Calculations on Sr2RuNbO6 (P21/c) with r2SCAN yield a net magnetization of 0.10 Bohr magnetons per atom. With r2SCAN, we obtain for Sc2RhIr4AlB2 (P4/mbm) a net magnetization of 0.00 Bohr magnetons per atom. Calculations on ScInO3 (R-3) with r2SCAN yield a net magnetization of 0.00 Bohr magnetons per atom. Calculations on VMn6C3 (P63mc) with r2SCAN (remark: the magnetic order is undecided) yield a net magnetization of 0.40 Bohr magnetons per atom. With r2SCAN+rVV10, we obtain for NbCuSiSb (P2) a net magnetization of 0.00 Bohr magnetons per atom. Calculations on KCoO2 (I-42d) with HSE06 yield a net magnetization of 0.00 Bohr magnetons per atom. Calculations on Na2Se2O7 (Pnma) with HSE06 yield a net magnetization of 0.00 Bohr magnetons per atom. With r2SCAN+rVV10, we obtain for Mn2GeVTe2 (Cmcm) a net magnetization of 1.73 Bohr magnetons per atom.